LaAgGa₂Al in I-4m2, No. 119
functional: PET-OMat-S (machine-learned potential)
modulus of rigidity (Hill average): 43.60 GPa
aggregate Young's modulus Y (VRH): 109.3 GPa
C11: 124.5 GPa
C12: 37.17 GPa
C13: 54.31 GPa
C33: 127.9 GPa

AgMnSe₂ in I-42d, No. 122
functional: MACE-MPA-0 (machine-learned potential)
remark: not the ground state
modulus of rigidity (Hill average): 9.24 GPa
aggregate Young's modulus Y (VRH): 26.21 GPa
νH: 0.419
aggregate compressional wave velocity VP: 3.579 km s⁻¹
isotropic aggregate VS: 1.337 km s⁻¹
Debye temperature from elastic wave velocities: 152.9 K

NbCoSi in P-62m, No. 189
functional: MACE-MPA-0 (machine-learned potential)
modulus of rigidity (Hill average): 106.8 GPa
aggregate Young's modulus Y (VRH): 275.6 GPa
C11: 316.6 GPa
C12: 142.8 GPa
C13: 185.5 GPa
C33: 325.2 GPa

Au₃AsTe₄ in I-42m, No. 121
functional: PET-OMat-S (machine-learned potential)
modulus of rigidity (Hill average): 11.75 GPa
aggregate Young's modulus Y (VRH): 32.65 GPa
C11: 61.90 GPa
C12: 43.74 GPa
C13: 42.88 GPa
C33: 59.10 GPa

Ru₂CuAl in P4/mmm, No. 123
functional: PET-OMAD-S (machine-learned potential)
modulus of rigidity (Hill average): 87.22 GPa
aggregate Young's modulus Y (VRH): 230.7 GPa
C11: 382.5 GPa
C12: 78.63 GPa
C13: 189.1 GPa
C33: 267.9 GPa

Sc₃Mn₂Zn in P4/mmm, No. 123
functional: r2SCAN
remark: doubtful
modulus of rigidity (Hill average): 42.77 GPa
aggregate Young's modulus Y (VRH): 105.7 GPa
C11: 100.6 GPa
C12: 51.56 GPa
C13: 47.71 GPa
C33: 103.3 GPa

LiFe₂IO₆ in R3, No. 146
functional: PBEsol
modulus of rigidity (Hill average): 23.34 GPa
aggregate Young's modulus Y (VRH): 63.91 GPa
C11: 153.7 GPa
C12: 100.5 GPa
C13: 33.56 GPa

TaPdGe in P6₃mc, No. 186
functional: PET-MAD-S 1.6 (machine-learned potential)
modulus of rigidity (Hill average): 38.11 GPa
aggregate Young's modulus Y (VRH): 106.2 GPa
C11: 234.3 GPa
C12: 155.2 GPa
C13: 143.9 GPa
C33: 169.2 GPa

ordered Mg₀.₅Hg₀.₅S in I-42d, No. 122
functional: MACE-MPA-0 (machine-learned potential)
modulus of rigidity (Hill average): 17.85 GPa
aggregate Young's modulus Y (VRH): 48.00 GPa
C11: 63.50 GPa
C12: 44.30 GPa
C13: 45.73 GPa
C33: 66.04 GPa

HfWGa in Imma, No. 74
functional: PET-MAD-S 1.6 (machine-learned potential)
modulus of rigidity (Hill average): 85.45 GPa
aggregate Young's modulus Y (VRH): 215.4 GPa
νH: 0.261
aggregate compressional wave velocity VP: 4.375 km s⁻¹
isotropic aggregate VS: 2.490 km s⁻¹
Debye temperature from elastic wave velocities: 318.3 K

BaSr2O3 in P-3m1
functional: PBEsol
modulus of rigidity (Hill average): 50.33 GPa
aggregate Young's modulus Y (VRH): 126.6 GPa
C11: 150.3 GPa
C12: 52.03 GPa
C13: 56.72 GPa

Sb₄Te₄SeS₃ in P1, No. 1
functional: PBEsol
modulus of rigidity (Hill average): 11.95 GPa
aggregate Young's modulus Y (VRH): 30.53 GPa
maximum zone-centre phonon frequency ω_max of the modelled cell: 311.9 cm^-1
ΔH_mix relative to SbTeSe (C2/m) and SbTeS (C2/m): 1.824 meV atom⁻¹
νH: 0.278
aggregate compressional wave velocity VP: 2.603 km s⁻¹

HfGe₂SiO₈ in I-4m2, No. 119
functional: PET-OMat-S (machine-learned potential)
modulus of rigidity (Hill average): 55.59 GPa
aggregate Young's modulus Y (VRH): 150.9 GPa
C11: 296.2 GPa
C12: 53.64 GPa
C13: 133.5 GPa
C33: 409.2 GPa

CSi₂Ge₃ in Imm2, No. 44
functional: PET-OMAD-S (machine-learned potential)
modulus of rigidity (Hill average): 58.97 GPa
aggregate Young's modulus Y (VRH): 147.5 GPa
νH: 0.251
HV (empirical estimate): 8.905 GPa
aggregate compressional wave velocity VP: 6.297 km s⁻¹
isotropic aggregate VS: 3.631 km s⁻¹

YTlTeS in C2/m, No. 12
functional: PET-OMAD-S (machine-learned potential)
modulus of rigidity (Hill average): 22.68 GPa
aggregate Young's modulus Y (VRH): 57.09 GPa
maximum zone-centre phonon frequency ω_max of the modelled cell: 247.4 cm^-1
ΔH_mix relative to YTlTe₂ (R-3m) and YTlS₂ (R-3m): 7.359 meV atom⁻¹
νH: 0.259
aggregate compressional wave velocity VP: 3.248 km s⁻¹

AlNi₃Pt₄ in I4/mmm, No. 139
functional: PET-OMat-S (machine-learned potential)
modulus of rigidity (Hill average): 79.98 GPa
aggregate Young's modulus Y (VRH): 212.5 GPa
maximum zone-centre phonon frequency ω_max of the modelled cell: 284.2 cm^-1
νH: 0.329
aggregate compressional wave velocity VP: 4.558 km s⁻¹
isotropic aggregate VS: 2.303 km s⁻¹

Mg₄BiAsN₆ in Cm, No. 8
functional: PBEsol
modulus of rigidity (Hill average): 58.42 GPa
aggregate Young's modulus Y (VRH): 150.7 GPa
νH: 0.290
aggregate compressional wave velocity VP: 6.371 km s⁻¹
isotropic aggregate VS: 3.465 km s⁻¹

Ni₆HfAl in P-6m2, No. 187
functional: MACE-MPA-0 (machine-learned potential)
modulus of rigidity (Hill average): 62.67 GPa
aggregate Young's modulus Y (VRH): 167.1 GPa
C11: 257.4 GPa
C12: 137.3 GPa
C13: 105.0 GPa
C33: 290.5 GPa

SnPbTi₂O₆ in I4mm, No. 107
functional: PET-OMAD-S (machine-learned potential)
modulus of rigidity (Hill average): 38.94 GPa
aggregate Young's modulus Y (VRH): 98.53 GPa
maximum zone-centre phonon frequency ω_max of the modelled cell: 810.0 cm^-1
ΔH_mix relative to PbTiO₃ (P4mm) and SnTiO₃ (P4mm): -1.921 meV atom⁻¹
νH: 0.265
aggregate compressional wave velocity VP: 4.269 km s⁻¹

Be2SSe in I-42d
functional: PET-OMat-S (machine-learned potential)
modulus of rigidity (Hill average): 59.33 GPa
aggregate Young's modulus Y (VRH): 143.8 GPa
C11: 141.0 GPa
C12: 53.76 GPa
C13: 54.88 GPa
C33: 140.3 GPa

Ga₄AsP₂Sb in I-4, No. 82
functional: GFN1-xTB (tight binding)
modulus of rigidity (Hill average): 31.01 GPa
aggregate Young's modulus Y (VRH): 79.93 GPa
maximum zone-centre phonon frequency ω_max of the modelled cell: 310.9 cm^-1
ΔH_mix relative to Ga₄P₃Sb (I-42m) and Ga₄As₃Sb (I-42m): -9.499 meV atom⁻¹
νH: 0.289
HV (empirical estimate): 4.683 GPa

In₃GaAl₃P₇ in R3m, No. 160
functional: PET-MAD-S 1.6 (machine-learned potential)
modulus of rigidity (Hill average): 38.70 GPa
aggregate Young's modulus Y (VRH): 98.59 GPa
C11: 130.5 GPa
C12: 46.98 GPa
C13: 37.75 GPa
C33: 147.6 GPa

ZnSb₂Te in R3m, No. 160
functional: rVV10
modulus of rigidity (Hill average): 16.46 GPa
aggregate Young's modulus Y (VRH): 42.38 GPa
C11: 65.24 GPa
C12: 27.10 GPa
C13: 18.86 GPa
C33: 45.48 GPa

Mg3Zn4Te7 in R3m
functional: PET-OMat-S (machine-learned potential)
modulus of rigidity (Hill average): 15.77 GPa
aggregate Young's modulus Y (VRH): 41.64 GPa
C11: 63.84 GPa
C12: 28.21 GPa
C13: 23.02 GPa
C33: 71.82 GPa

LaMg4Ge3 in P4/mmm
functional: PET-OMAD-S (machine-learned potential)
modulus of rigidity (Hill average): 26.10 GPa
aggregate Young's modulus Y (VRH): 67.46 GPa
C11: 95.29 GPa
C12: 30.83 GPa
C13: 40.43 GPa
C33: 74.69 GPa

HfTiMoCo in P4mm
functional: MACE-MPA-0 (machine-learned potential)
modulus of rigidity (Hill average): 54.93 GPa
aggregate Young's modulus Y (VRH): 147.6 GPa
C11: 253.6 GPa
C12: 109.2 GPa
C13: 104.2 GPa
C33: 273.0 GPa

Mg2Mn2Ti in I4/mmm
functional: MACE-MPA-0 (machine-learned potential)
modulus of rigidity (Hill average): 41.85 GPa
aggregate Young's modulus Y (VRH): 98.98 GPa
C11: 110.6 GPa
C12: 27.13 GPa
C13: 32.10 GPa
C33: 71.49 GPa

GeSnS₂Se₂ in Pm, No. 6
functional: rVV10
modulus of rigidity (Hill average): 17.31 GPa
aggregate Young's modulus Y (VRH): 44.95 GPa
νH: 0.299

CaZnCu in P4/nmm, No. 129
functional: MACE-MPA-0 (machine-learned potential)
modulus of rigidity (Hill average): 17.65 GPa
aggregate Young's modulus Y (VRH): 45.99 GPa
C11: 62.38 GPa
C12: 20.21 GPa
C13: 33.91 GPa
C33: 49.46 GPa

Re₃Ga in Fm-3m, No. 225
functional: PET-OMat-S (machine-learned potential)
modulus of rigidity (Hill average): 47.36 GPa
aggregate Young's modulus Y (VRH): 134.6 GPa
C11: 309.3 GPa
C12: 274.8 GPa
C44: 90.42 GPa
νH: 0.422

MoNiCu in P-6m2, No. 187
functional: SevenNet-0 (machine-learned potential)
modulus of rigidity (Hill average): 60.61 GPa
aggregate Young's modulus Y (VRH): 165.8 GPa
C11: 269.2 GPa
C12: 155.9 GPa
C13: 157.2 GPa
C33: 446.6 GPa

InGa3Al2N6 in Cm
functional: PET-OMAD-S (machine-learned potential)
modulus of rigidity (Hill average): 88.48 GPa
aggregate Young's modulus Y (VRH): 227.1 GPa
νH: 0.283
HV (empirical estimate): 13.36 GPa
aggregate compressional wave velocity VP: 7.327 km s⁻¹
isotropic aggregate VS: 4.028 km s⁻¹